Simulation summary

crystal  symmetry  method  remark  ΔHf [eV per atom]
C4H9Cl2F3O3PSSb  P21/c  SevenNet-l3i5+D3(BJ) (machine-learned potential)  -  -0.75
Nb₅Ta₄  P3̄m1, #164  HSE  -  0.00
Sn₂InAuNi₈  P3m1, #156  GGA-PBEsol  -  -0.07
Ru₃Nb₂Ta₃  Cmmm, #65  GGA-PBEsol  -  -0.25
WLi₆O₆  R3̄, #148  DFT-LDA  doubtful: it includes the strain energy of another functional's geometry  -2.44
PNS2Cl6  Immm  r2SCAN+D3(BJ)  -  -0.41
Cr₂CN  Ama2, #40  OFR2  -  -0.40
MoRb₄S₄  P4̄3m, #215  MACE-MPA-0 (machine-learned potential)  -  -0.89